Computed values

Zr6ScGa2C3 in C2/m by BEEF-vdW → heat of formation -0.61 eV atom⁻¹
BaSrCdCl6 in Imm2 by r2SCAN+SOC → heat of formation -2.29 eV atom⁻¹
ScInCdAl in Pmmm by HSE06 → heat of formation -0.35 eV atom⁻¹
LuRu2B2 in I4/mmm by MS1 → heat of formation -0.40 eV atom⁻¹
FrYO2 in P63/mmc by PBEsol → heat of formation -2.64 eV atom⁻¹
SrGe2Se3 in P-3m1 by optB88-vdW → heat of formation -0.86 eV atom⁻¹
In3Sn2PbSb3 in R3 by revTPSS (remark: doubtful: it includes the strain energy of another functional's geometry) → heat of formation 0.01 eV atom⁻¹
Y6SbO12 in R-3 by PBEsol → heat of formation -3.19 eV atom⁻¹
BeCdGe2P4 in I-4 by r2SCAN+D3(BJ) (remark: doubtful: it includes the strain energy of another functional's geometry) → heat of formation -0.20 eV atom⁻¹
CuAgCdGeS2Te2 in C2 by PBEsol → heat of formation -0.22 eV atom⁻¹
KBrI2 in P6_3/mmc by LDA → heat of formation -1.04 eV atom⁻¹
Cu2IrZn in P4/mmm by AM05 (remark: doubtful: it includes the strain energy of another functional's geometry) → heat of formation -0.07 eV atom⁻¹